First-principles data

Hf3Sn2C2 in R-3m, (0001) surface by DFT-r2SCAN => surface energy σ 0.1 J m-2
Bi2Na6O (100) in C2/m by DFT-r2SCAN (remark: on (100), next to Na and O) => dissociative adsorption barrier of gas-phase H2 (r2SCAN) 0.24 eV, H2 dissociation TS energy (r2SCAN) 0.24 eV, r2SCAN dissociative adsorption energy of H2 (adjacent fragments) -0.35 eV
CrLiSiO4 in Pnma by r2SCAN+U => formation energy from the elements -2.7 eV/atom
NiRb2As2 in Cmcm by DFT-r2SCAN => G 12 GPa, modulus of elasticity 30 GPa
Be3MgTe4 in I-42m by DFT-HSE06 => calculated minimum direct energy gap 2.74 eV
SiO2 in Ia-3d by DFT-r2SCAN => incompressibility 81 GPa; vs measured: SiO2 (amorphous): bulk modulus = 36 GPa (293 K, vitreous silica aged at 1000 C)
ScPb5KO12 in C2/m by r2SCAN+rVV10 => mean atomic volume 16 Å³ per atom
Li12Ge2S5 in R-3m by DFT-r2SCAN => incompressibility 43 GPa
Al2CoMn in I4/mmm by DFT-r2SCAN => mean atomic volume 13 Å³ per atom
InPt2Li2 (0001) in R-3m by PET-MAD, on structures that it relaxed and DFT didn't (remark: on (0001), with the saddle 0.78 eV below the gas) => Ea(CO2(g) dissociative adsorption, MLIP//MLIP) 0.00 eV
NbTlO4 in P2/c, neutral O vacancy by PBE0 => change in net spin moment caused by a single vacancy 0.00 μ_B
Y2LiCsGe2S6 in R-3 by r2SCAN+rVV10 => mean atomic volume 27 Å³ per atom